| compound | space group | system | theory | remark | result |
|---|---|---|---|---|---|
| trigonal intermetallic Mg6AuZn2 | P-3m1, trigonal | - | r²SCAN | - | gold electric field gradient (Vzz) 4.44 ×10²¹ V/m²; EFG asymmetry parameter η at the Au site 0.00; size of the Au NMR quadrupolar coupling CQ 58.8 MHz; highest pure quadrupole resonance frequency of gold 29.4 MHz |
| tetragonal La2Pd3AuAs4 (lanthanum palladium gold arsenide) | P-4m2, tetragonal | - | r²SCAN | - | gold electric field gradient (Vzz) -1.09 ×10²¹ V/m²; EFG asymmetry parameter η at the Au site 0.00 |
| hexagonal HgS (mercuric sulfide) | P63/m, hexagonal | hole transport | r²SCAN + spin-orbit coupling | The undoped crystal's own electrons and holes change the coefficient by 10 μV/K or more up to 10¹⁸ per cm³ at 300 K, up to 10¹⁹ at 600 K and up to 10²⁰ at 900 K, and the second set's often at heavier doping and lower temperature too. Those values, of which some even have their sign reversed, hang on the gap, and on giving electrons and holes the same relaxation time. r2SCAN usually makes a gap too narrow. HSE06 gives these bands a gap of 0.67 eV | Seebeck coefficient S at T = 300 K and doping concentration 1e+21 cm⁻³ 8 μV/K |
| monoclinic Sr4AlNbO8 (strontium aluminum niobium oxide) | P21/c, monoclinic | V_Nb, at the defect's most favorable μ limit | r²SCAN with HSE06 band edges | further charges may be stable | defect formation energy at the valence band maximum (q = -5) 14.86 eV |